First-principles data

Fm-3m Cu(110) on P63/mmc Zr2N2S(10-10) by r2SCAN+rVV10 -> shortest nearest-neighbor distance across the interface 1.99 Å, interface dipole potential 0.103 eV
P4/mmm Ba2Nb5O9(001) on Cmc21 Si2N2O(010) by r2SCAN+rVV10 -> shortest nearest-neighbor distance across the interface 1.74 Å, interface dipole potential -2.35 eV
rhombohedral RbSmO2 (0001)/monoclinic As2Te3 (001) by r2SCAN+rVV10 with HSE06 band edges (remark: 4f levels left out) -> ΔEv (RbSmO2 relative to As2Te3) -0.175 eV, ΔEc (RbSmO2 relative to As2Te3) 4.04 eV
P-3m1 HfSe2(0001) on Fm-3m ZrO2(111) by r2SCAN+rVV10 -> separation work 0.448 J m-2, shortest nearest-neighbor distance across the interface 3.33 Å, interface dipole potential -0.601 eV
Fd-3m Ge(110) on P63mc InN(11-20), fit 4 by r2SCAN+rVV10 -> separation work 1.63 J m-2, shortest nearest-neighbor distance across the interface 1.95 Å, interface dipole potential 0.0386 eV
cubic TiN (100)/β-Li3Sb (100) interface by r2SCAN+rVV10 (remark: this method failed a lab check: work of separation) -> separation work 0.968 J m-2
hexagonal Ti (0001)/cubic SrS (100), fit 2 by r2SCAN+rVV10 with HSE06 band edges (remark: this method failed a lab check: a barrier's change between two metals on one substrate) -> Ec − EF at the interface 0.0587 eV, EF − Ev at the interface 3.36 eV
orthorhombic RuB2 (001)/orthorhombic BiVO4 (010) interface by r2SCAN+rVV10 (remark: this method failed a lab check: work of separation) -> separation work 1.38 J m-2
tetragonal HfSiS (001)/hexagonal Mg (0001) interface by r2SCAN+rVV10 -> separation work 0.667 J m-2, shortest nearest-neighbor distance across the interface 2.49 Å, work function of HfSiS minus that of Mg 0.882 eV
zircon-type ZrSiO4 (110)/orthorhombic TlAgTe (001) interface by r2SCAN+rVV10 -> separation work 0.381 J m-2, shortest nearest-neighbor distance across the interface 2.45 Å, interface dipole potential 0.676 eV
cubic LaPd3 (111)/layered LiNbO2 (0001) by r2SCAN+rVV10 with HSE06 band edges (remark: this method failed a lab check: a barrier's change between two metals on one substrate) -> Ec − EF at the interface 2.10 eV, EF − Ev at the interface 0.259 eV
rhombohedral RbNdS2 (10-14)/cubic Li2Te (110) interface by r2SCAN+rVV10 -> separation work 0.541 J m-2, shortest nearest-neighbor distance across the interface 2.48 Å, interface dipole potential -1.29 eV